Computed values

Q: What does DFT-r2SCAN give for Nb4SiC2 [Cmcm, orthorhombic]?
A: The volumetric mass density is 7.37 g/cm³, the decomposition energy ΔEd (compound minus competing phases) is 53 meV per atom, the cohesive energy is 7.18 eV/atom and the density of states at the Fermi level is 0.36 per eV per atom.

Q: What does r²SCAN+rVV10 give for IrO(NO3)2 [C2/c, monoclinic]?
A: The formation energy from the elements is -0.37 eV/atom.

Q: What does r²SCAN+U+rVV10 give for YFeAsO6 [P-1]?
A: The average volume per atom is 11.7 Å3/atom.

Task: estimate the r²SCAN+U result for MnVO3 [Pnma].
Answer: max. atomic moment 4.10 μ_B, magnetization 0.00 T and energy by which FM order is favored over the best competing order -10 meV per magnetic atom

Q: What does OFR2 give for tetragonal diiron arsenide [P4/nmm, tetragonal]?
A: The magnetization M is 0.00 μ_B/atom.

Q: What does DFT-r2SCAN give for the (2-1-13) facet of KFeO2 (potassium ferrite) [R3, rhombohedral] (remark: perhaps lowered by a distortion)?
A: The surface energy is 0.65 J m-2.

Q: What does DFT-r2SCAN give for the (210) surface of MnCoB [Pnma]?
A: The surface energy is 2.44 J m-2.

Q: What does r²SCAN+rVV10 give for BiSc3Te6 [Fdd2, orthorhombic]?
A: The magnetization M is 0.00 μ_B/atom.

Task: estimate the DFT-HSE06 result for RbTlI2Br2 [Pnna, orthorhombic].
Answer: calculated smallest direct gap 2.60 eV, volumetric mass density 4.17 g/cm³ and decomposition energy ΔEd (compound minus competing phases) 5 meV per atom

Task: estimate the r²SCAN+rVV10 result for Zn4PF5 [P2, monoclinic].
Answer: magnetization M 0.00 μ_B/atom

Task: estimate the DFT-r2SCAN result for TiCu3Si3 [C2/m, monoclinic].
Answer: magnetization M 0.00 μ_B/atom

Q: What does DFT-r2SCAN give for TaVGe2 [Pm, monoclinic]?
A: The magnetization M is 0.00 μ_B/atom.

Q: What does DFT-r2SCAN give for ZrMo2O5 [C2, monoclinic]?
A: The max. atomic moment is 0.28 μ_B, the magnetization is 0.00 T and the absolute spin polarisation at the Fermi level is 8 %.

Task: estimate the r²SCAN+rVV10 result for Ag2TiNbS4 [P63/mmc, hexagonal].
Answer: average volume per atom 18.1 Å3/atom

Task: estimate the r²SCAN+U result for SrCrF4 [I4/mcm, tetragonal].
Answer: formation energy from the elements -3.50 eV/atom

Task: estimate the DFT-r2SCAN result for WB4 (tungsten tetraboride) [Immm, orthorhombic].
Answer: formation energy from the elements -0.12 eV/atom